Task: estimate the LDA result for the (10-11) surface of Nb3N2 (R-3c) (8.7 Å film) (remark: doubtful: it includes the strain energy of another functional's geometry).
Answer: surface energy 2.94 J/m²

Task: estimate the PET-MAD-S 1.6 (machine-learned potential) result for the (11-20) surface of Ti3Ru4Zn (R-3m) (4.3 Å film).
Answer: surface energy 2.58 J/m²

Q: What does HSE06 give for the (100) surface of Sc5Al3 (I4/mmm) (8.7 Å film) (remark: doubtful: it includes the strain energy of another functional's geometry)?
A: The surface energy is 1.30 J/m².

Task: estimate the SOGGA result for a (001)-oriented surface of MgZrSb (P4/nmm) (slab thickness = 14.7 Å).
Answer: surface energy 0.70 J/m²